We ran transition-state theory on rev-vdW-DF2//r2SCAN+rVV10 on the reaction Ru(tmm)(CO)3 → C7H5O3Ru* + H* (by C-H scission; Ru(tmm)(CO)3 = tricarbonyl(trimethylenemethane)ruthenium) at a full inhibitor layer of butylphosphonic acid (bound by BuPO3H2 → PC4H10O3* + ½ H2; 5.4 per nm²) on clean Co(0001) (1.47 nm² supercell, gas pressure 10 Pa) (remark: not checked against measurements; from a constrained structure, not a true saddle; the inhibitors move aside, over an unknown barrier; with estimated vibrations) and found that its lg(k/s⁻¹) for the reaction starting from the adsorbed state, 250 °C is -63.8. When the reaction [C9H21NO3Si]H* + Ru(EtCp)2 → [C9H21NO3Si]Ru(EtCp)* + EtCpH (Ru(EtCp)2 = bis(ethylcyclopentadienyl)ruthenium) at a full inhibitor layer of (3-aminopropyl)triethoxysilane (bound by APTES → SiC9H22NO3* + H*; 1.7 per nm²), less one molecule per cell, on amorphous Si3N4 with 4.3 NH2 and 4.3 NH per nm² (1.16 nm² cell, gas at 10 Pa) is calculated with transition-state theory on ωB97M-V//r2SCAN+rVV10 (remark: not checked against measurements; its edge-sharing tetrahedra may be unusually reactive; one patch of a glass that a learned potential made; the slab has a lower form; with estimated vibrations), the lg(k/s⁻¹) for the reaction starting from the adsorbed state, 250 °C is -22.5. When the reaction Hf(NMe2)4 → HfC8H24N4(H)* (in which the surface's O-H bond parts, with what it took from the surface in brackets; Hf(NMe2)4 = tetrakis(dimethylamido)hafnium) at a full inhibitor layer of (dimethylamino)dimethyl(3,3,3-trifluoropropyl)silane (bound by SiMe2(C2H4CF3)(NMe2) + H* → SiC5H10F3* + C2H7N; 1.7 per nm²) on a-HfO2 with a surface OH coverage of 6.7 per nm² (1.19 nm² supercell, gas pressure 10 Pa) is calculated with transition-state theory on rev-vdW-DF2//r2SCAN+rVV10 (remark: not checked against measurements; one patch of a glass that a learned potential made; with estimated vibrations), the lg(k/s⁻¹) for the reaction starting from the adsorbed state, 250 °C is 3.4. We ran transition-state theory on rev-vdW-DF2//r2SCAN+rVV10 on the reaction MoO2Cl2 → MoO2Cl* + Cl* at a full inhibitor layer of octylphosphonic acid (bound by OctPO3H2 → PC8H18O3* + ½ H2; 5.9 per nm²) on clean Mo(110) (1.54 nm² supercell, gas pressure 10 Pa) (remark: not checked against measurements; from a constrained structure, not a true saddle; its electronic state is in doubt; the inhibitors move aside, over an unknown barrier; the top may be a constrained point on the way into the layer; with estimated vibrations) and found that its lg(k/s⁻¹) for the reaction starting from the adsorbed state, 400 °C is -39.5. We ran transition-state theory on rev-vdW-DF2//r2SCAN+rVV10 on the reaction [C4H9S]* + Zr(NMe2)4 → NMe2* + [C4H9S]Zr(NMe2)3 (Zr(NMe2)4 = tetrakis(dimethylamido)zirconium) at a full inhibitor layer of butanethiol (bound by BuSH → C4H9S* + ½ H2; 6.1 per nm²) on bare W(110) (1.48 nm² cell, gas at 10 Pa) (remark: not checked against measurements; an inhibitor lifts off the surface, over an unknown barrier; from a constrained structure, not a true saddle; with estimated vibrations) and found that its lg(k/s⁻¹) for the reaction starting from the adsorbed state, 250 °C is -69.2. When the reaction RuCpEt(CO)2 → C9H9O2Ru* + H* (by C-H scission, with the H going to the surface's N; RuCpEt(CO)2 = dicarbonyl(cyclopentadienyl)(ethyl)ruthenium) on bare c-TaN(100) (distorted) (1.54 nm² supercell, gas pressure 10 Pa) is calculated with transition-state theory on optB88-vdW//r2SCAN+rVV10 (remark: r2SCAN+rVV10 missed its lab check on sticking probabilities; a structure isn't fully relaxed; its electronic state is in doubt; the ideal slab's distortion is peculiar to this cell; with estimated vibrations), the lg(k/s⁻¹) for the reaction starting from the adsorbed state, 250 °C is -2.1. When the reaction Hf(NMe2)4 → C8H23HfN4* + H* (by C-H scission; Hf(NMe2)4 = tetrakis(dimethylamido)hafnium) at a full inhibitor layer of butylphosphonic acid (bound by BuPO3H2 → PC4H10O3* + H*; 3.8 per nm²), less one molecule per cell, on bare C54-phase TiSi2(001) (1.57 nm² supercell, gas pressure 10 Pa) is calculated with transition-state theory on r2SCAN+rVV10 (remark: not checked against measurements; the slab has a lower form; with estimated vibrations), the lg(k/s⁻¹) for the reaction starting from the adsorbed state, 250 °C is 0.5. When the reaction MoH(C5H5)2* + H2 → MoH2(C5H5)* + CpH on TiN(111), with a full layer of O in the places of the next N, and H on one O in three, carrying the product of O-H* + MoCp2H2 → O-MoH(C5H5)2* + H2 (0.93 nm² cell, gas at 10 Pa) is calculated with transition-state theory on optB88-vdW//r2SCAN+rVV10 (remark: not checked against measurements; from a constrained structure, not a true saddle; the precursor's own reaction is doubtful; the reference surface relaxed to a lower form; with estimated vibrations), the lg(k/s⁻¹) for the reaction starting from the adsorbed state, 250 °C is -1.5.